Simulation summary

platinum dialuminide (space group I4/mmm), -3% biaxial strain in the (001) plane by PW91 => density of electronic states g(E) within roughly 0.2 eV on either side of the Fermi level 0.222 states/eV per atom, mean Fermi speed 9.925 10⁵ m/s, energy difference ΔE with respect to the unstrained lattice 25.90 meV/atom, average in-plane stress (tensile positive) -9.299 GPa
Ag3Cu3AlSn (space group Pm), +3.6% biaxial strain in the (001) plane by GGA-PBE => density of electronic states g(E) within roughly 0.2 eV on either side of the Fermi level 0.300 states/eV per atom
HfTi2NbN4 (space group P2/m) by GGA-PBEsol => density of electronic states g(E) within roughly 0.2 eV on either side of the Fermi level 0.430 states/eV per atom
CoNiCu2 (space group P4mm), -3.6% biaxial strain in the (001) plane, other dimensions held by GGA-PBEsol => density of electronic states g(E) within roughly 0.2 eV on either side of the Fermi level 0.694 states/eV per atom, mean Fermi speed 3.644 10⁵ m/s, spin polarization around the Fermi energy -42.40 %, largest local spin magnetic moment μ_spin 1.452 Bohr magnetons
Li2AgTl (space group Fm-3m) by GGA-PBEsol => density of electronic states g(E) within roughly 0.2 eV on either side of the Fermi level 0.303 states/eV per atom, mean Fermi speed 10.96 10⁵ m/s
Ni₃Sn₂Sb₂ (space group C2/m) by AM05 => density of electronic states g(E) within roughly 0.2 eV on either side of the Fermi level 0.433 states/eV per atom
Ba₃P (space group P6₃/mcm) by MS2 => density of electronic states g(E) within roughly 0.2 eV on either side of the Fermi level 1.041 states/eV per atom
V₃Nb₂C₅ (space group I4/mmm) by revPBE => density of electronic states g(E) within roughly 0.2 eV on either side of the Fermi level 0.544 states/eV per atom
NaCl-type yttrium arsenide by r2SCAN meta-GGA => density of electronic states g(E) within roughly 0.2 eV on either side of the Fermi level 0.077 states/eV per atom
MnRhGe (space group P-62m), -3% uniaxial strain along [1-100], other dimensions held by GGA-PBEsol => density of electronic states g(E) within roughly 0.2 eV on either side of the Fermi level 0.565 states/eV per atom, spin polarization around the Fermi energy -37.05 %, largest local spin magnetic moment μ_spin 3.419 Bohr magnetons, uniaxial stress (+ tensile, − compressive) -8.060 GPa
HfTaC₂ (space group R-3m) by GGA-PBE => density of electronic states g(E) within roughly 0.2 eV on either side of the Fermi level 0.276 states/eV per atom, mean Fermi speed 7.527 10⁵ m/s
TiMoC (space group P3m1) by GGA-PBE => density of electronic states g(E) within roughly 0.2 eV on either side of the Fermi level 0.619 states/eV per atom, mean Fermi speed 2.002 10⁵ m/s